Computed values

compound; case; functional; remark; net Rh deposition per ALD cycle at 100 °C [atoms/nm²]
thermally activated atomic layer deposition of Rh on rhodium (111) from (η⁵-C5H5)Rh(1,5-COD), O2 and H2 dosed in that order; doses: 10 Pa for 2 s then 100 Pa for 10 s then 100 Pa for 10 s, with 5 s purges, cod: 1,5-cyclooctadiene; a mean-field microkinetic model on rev-vdW-DF2 (worse than guessing on published processes); "this model missed its lab check; the model has no sink for the precursor's carbon, so any that stays limits growth; no growth of Rh; that may be false, as this functional puts deposition too far uphill"; 0.00